Simulation summary

At the LAK on r²SCAN geometries level, an O atom (bonded to 3 Ga; 3.34 Å from the defect) at an O vacancy (charge +2; the missing O was bonded to 2 Ga; nearest metals Ga at 2.5 Å, Ga at 2.9 Å, Ga at 3.2 Å, Ga at 3.4 Å and Ga at 3.6 Å) in amorphous-phase Ga₂O₃ (remark: such values missed their lab check; a learned potential made the glass; includes a lasting rearrangement of the glass) shows a ¹⁷O quadrupolar coupling constant C_Q of 5.36 MHz.
According to rev-vdW-DF2, Pt substituted for one Si atom 0.3 Å below the Si-terminated C49-TiSi₂(021) surface (axes a < c < b) (remark: this method missed its lab check on pure metals; the real surface would probably be partly covered by its own adatoms) has a substitution energy E_sub (Pt on the Si site, elemental solid reference states) of -0.39 eV and an E_seg (vs. equivalent site 5.1 Å deep, negative when this site is preferred) of -0.15 eV.
According to PBEsol on HSE06 geometries, a nearest-neighbor Y(Hf)–N(O) pair in monoclinic HfO₂ (charge +3, spin 1/2, on the O site with 3 Hf at a mean 2.08 Å, about C1 symmetry, nucleus: O with 1 N at 1.34 Å, 2 Hf at 2.20 to 2.49 Å and 1 Y at 2.30 Å, 1.34 Å from the atom with the most spin) has an isotropic part of the ¹⁷O hyperfine tensor of -7.83 MHz, a ¹⁷O dipolar hyperfine coupling T (A∥ = a_iso + 2T) of -29.8 MHz, an oxygen-17 quadrupole coupling constant (QCC) of -10.9 MHz and a spin density integrated over the atom's Voronoi cell of 0.171 electrons.
At the RPBE level, a single Mg adatom on W(100) (remark: the same calculation in r2SCAN+rVV10 missed its lab check on metal adatoms) shows an energy of adsorption from the free atom (negative for stable adsorption) of -1.971 eV.
According to optB88-vdW on rev-vdW-DF2 geometries, an ordered monolayer of the alkyne C8H6 (R-C≡CH → RCC* + ½ H2, R = phenyl) on clean Rh(111) (3.22 molecules per nm², 1 per cell) (remark: this kind of calculation missed its lab check; such changes were mostly too negative; noisy by about 0.05 eV) has a work function shift ΔΦ on coating of -1.35 eV.
According to r²SCAN on HSE06 geometries, Ca on Al's site next to Si on Al's site in alpha-Al2O3 (space group R-3c) (charge +2, spin 1, about C1 symmetry, nucleus: O with 3 Al at 1.86 to 1.93 Å and 1 Ca at 2.14 Å, 2.15 Å from the atom with the most spin) (remark: in a test radical the isotropic part was over 25% off the all-electron value) has an isotropic part of the ¹⁷O hyperfine tensor of -38.2 MHz and a ¹⁷O dipolar hyperfine coupling T (A∥ = a_iso + 2T) of -30.6 MHz.
According to PBE0-D3(BJ)/SMD//B3LYP-D4, the aqueous cleavage of the Si-H bond of Si(SiH3)3-H (a cluster model of silicon) by HF2⁻ (6 further explicit waters, etchant at 1 mol/L, associative path) (remark: this method missed its lab check) has a ΔG(separated reactants → reactant complex) at 25 °C of 29.1 kJ/mol, a G_rel of the 1st TS (forming Si–F bond, 25 °C, zero at separated reactants) of 84.1 kJ/mol, a Gibbs energy of the addition intermediate at 25 °C measured from the isolated reactants of 66.6 kJ/mol, a relative Gibbs free energy of transition state 2 at 25 °C (Si–H bond cleavage plus 2 H transfers, separated reactants = 0) of 101.1 kJ/mol and a Gibbs free energy change from the separated reactants to the product complex at 25 °C of -6.5 kJ/mol.
According to PBEsol, the band of the antisymmetric N-B stretch of BH2 bonded to B and N (2 modes per cell) at the reacting site after the step N-H* + B2H6 → N-B2H5* + H2 on NH₂/NH-terminated β-Si₃N₄(0001) (6.0 NH₂ nm⁻², 6.0 NH nm⁻²) (1.5 nm² cell) (remark: not checked against measurements; the product may have lower forms; rough, from few k-points) has an in-plane IR intensity per cell (x + y) of 65 km/mol.
At the HSE06 on r²SCAN geometries level, an O atom (bonded to 1 In, 1 Ga and 1 Zn; 3.35 Å from the defect) at an O vacancy holding one H (charge +1; as H on metal; the missing O was bonded to 3 In and 1 Zn; nearest metals In at 2.2 Å, In at 2.3 Å, Zn at 2.5 Å, In at 2.6 Å and Ga at 3.3 Å) in a-InGaZnO (In:Ga:Zn = 4:1:1) (remark: such values missed their lab check; a learned potential made the glass) shows a ¹⁷O quadrupolar coupling constant C_Q of 4.64 MHz.
According to LAK on r²SCAN geometries, an O atom (bonded to 2 In and 2 Zn; 3.08 Å from the defect) at an O vacancy (charge 0; the missing O was bonded to 3 In; nearest metals In at 1.6 Å, In at 2.0 Å, In at 2.1 Å, Zn at 3.6 Å and Zn at 3.6 Å) in amorphous indium zinc oxide with an atomic In:Zn ratio of 2:1 (remark: such values missed their lab check; a learned potential made the glass) has a ¹⁷O quadrupolar coupling constant C_Q of -3.73 MHz.
According to LAK on r²SCAN+rVV10 geometries, 2H-MoS2 (P63/mmc) with Ti on 12.5% of the Mo sites (2.3×10²¹ cm⁻³) (bulk layered crystal, periodic array of neutral dopants, at the undoped r2SCAN+rVV10 lattice, no spin-orbit coupling) (remark: not checked against measurements) has a shift with doping of the lowest-lying state of the split conduction band minimum (CBM) of 0.115 eV, a CB-edge spectral weight in the lowest split level of 67 %, a doping-induced shift of the second-lowest level of the split conduction band edge of 0.227 eV and a spectral weight of the second-lowest CBM-derived level of 22 %.
According to RPBE//rev-vdW-DF2, surface-bound PF₃ on aluminum-terminated NiAl(100) (remark: the same calculation in rev-vdW-DF2 missed its lab check on binding energies) has a harmonic free energy of adsorption at 10 Pa and 200 °C of -0.41 eV, a harmonic free energy of adsorption at 10 Pa and 300 °C of -0.17 eV and a harmonic free energy of adsorption at 10 Pa and 400 °C of 0.07 eV.
At the r²SCAN+rVV10 level, initially clean monoclinic WO₃(001) with 1.8 HBr per nm² adsorbed (1.08 nm² cell) shows a back-bond scission count per cell of 0.
According to RPBE at r²SCAN's lattice, a nearest-neighbor Al(Y)–Al(Y) pair in cubic Y₂O₃ (space group Ia-3, #206) (charge 0, C1 symmetry) (remark: the structure may be metastable in r2SCAN) has an avg. Al–O separation (4 O neighbours, Al of the defect nearer to its closest O) of 1.865 Å and a mean bond length d_Al–O over 2 bonds of the defect Al whose shortest bond to O is the longer of the two of 1.872 Å.
According to r2SCAN, a Ga atom (bonded to 4 O; 3.15 Å from the defect) at an O vacancy (charge +2; the missing O was bonded to 2 In and 2 Zn; nearest metals Zn at 1.8 Å, Zn at 2.0 Å, In at 2.4 Å, In at 2.4 Å and Ga at 3.1 Å) in a-InGaZnO (In:Ga:Zn = 5:1:3) (remark: such values missed their lab check; a learned potential made the glass; includes a lasting rearrangement of the glass) has a ⁷¹Ga NMR quadrupolar coupling parameter C_Q of 21.4 MHz and an asymmetry parameter of the nuclear quadrupole interaction of 0.16.
At the HSE06 on r²SCAN geometries level, an O atom (neighbours Ga at 1.79 Å (which has 4 O), In at 2.09 Å (5 O), In at 2.14 Å (4 O); 2.48 Å from the defect) at interstitial H (charge -1; as H on metal; nearest metals In at 1.9 Å, In at 2.1 Å, Ga at 2.8 Å, In at 3.0 Å and Ga at 3.0 Å) in a-InGaZnO (In:Ga:Zn = 1:4:1) (remark: such values missed their lab check; a learned potential made the glass; usually not the lowest form at this charge) shows a ¹⁷O quadrupolar coupling constant C_Q of 5.56 MHz and an asymmetry parameter of the nuclear quadrupole interaction of 0.41.
At the r2SCAN level, V_O + 2 F near the a-La₂O₃/a-SiO₂ interface (0.5 Å into the amorphous La2O3 from interface 1) (remark: one site in one model; a nearby site is lower; a lower state of another sort isn't counted; a lower structure may be missing; not checked against measurements) shows an E_b (positive = bound) vs. 2 isolated interstitial F atoms 4.8 Å into a-SiO₂, E_F at the VBM of a-La₂O₃ of 6.60 eV.
At the r²SCAN molecular dynamics level, one impact of a neutral 25 eV Kr atom on WSe₂ (monolayer) (incident along the normal, on a line that passes 0.51 Å from Se at the top and 1.48 Å from W 1.7 Å below the top, slab at 0 K) (remark: not checked against measurements; one trajectory, not a mean) shows a Kr kinetic energy after reflection of 2.72 eV, a retained energy fraction of reflected Kr of 10.9 %, a Kr reflection angle (from the surface normal) of 7 deg and a total scattering angle of reflected Kr with respect to the incident beam direction of 173 deg.
At the r2SCAN level, an ordered alloy with Sc substituting for 1 of 8 Ga atoms in GaN (space group P6₃mc, #186) (wurtzite structure, neutral Ga7ScN8 cell of symmetry P3m1, in tension along [0001], other stresses relaxed) (remark: not checked against measurements; earlier instabilities weren't tested) shows an ideal tensile strength (ITS, first local maximum in true stress) of 30.1 GPa, an ε_eng at peak tensile stress of 13.3 % and a change in ideal tensile strength relative to the pure host of -12.8 %.
At the r2SCAN level, near-interface Al vacancy in Al₂O₃/Al₀.₂₅Ga₀.₇₅N(0001) (6.0 Å into the Al0.25Ga0.75N from interface 1, the Ga face, (0001), of Al0.25Ga0.75N against Al2O3, at a site bonded to 4 N, Fermi level at the VBM of Al0.25Ga0.75N, against fcc Al) (remark: one site in one model; the defect moves or rebonds away from this site; not checked against measurements) shows an E_form(q = +4) of 8.72 eV, an E_form(q = +3) of 8.37 eV and an E_form(q = +2) of 8.90 eV.
At the RPBE level, diffusion of the pair of substitutional P and a vacancy on Si sites along the coincidence interface of tetragonal MoSi2(110) with Ti-terminated TiN(111) (matched at 4:9 surface cells, rotated by 0.1°, TiN strained by 0.9% and 0.6%) (remark: the same calculation in r2SCAN missed its lab check; an idealized interface) shows a defect segregation energy, E_seg, from the MoSi₂ bulk to the boundary (negative for attraction) of -1.35 eV.
At the optB88-vdW//rev-vdW-DF2 level, the reaction RuOF4* → RuOF3* + F* on Ru(0001) precovered with 5.9 CH3 per nm² (1.02 nm² cell) (remark: the same calculation in rev-vdW-DF2 missed its lab check on clean surfaces' barriers; the saddle has no imaginary mode on a rigid slab; any barrier to entering the layer is left out) shows a TS energy vs. gas-phase reactant of -4.28 eV.
According to LAK on r²SCAN geometries, a Zn atom (bonded to 4 O at 1.96 to 2.03 Å) in amorphous In-Zn oxide (In:Zn = 1:5) (defect-free, quenched sample 4) (remark: such values missed their lab check; a learned potential made the glass) has a ⁶⁷Zn quadrupole coupling constant (C_Q) of -20.4 MHz.
According to ωB97M-V/SMD//B3LYP-D4 with no outer waters, aqueous [Au(C10H13N2O8)(OH)]⁻ (distorted square pyramidal, singlet, ligand bound by 2 amine N and 2 carboxyl O, protonated at carboxyl O; ligand, in any protonation state: ethylenediaminetetraacetate) has an IAO charge on Au of 1.44 e, an intrinsic atomic orbital charge on the ethylenediaminetetraacetate ligand of -1.98 e, a hydroxide ligand IAO charge of -0.46 e and a q_IAO(most positive H) of 0.405 e.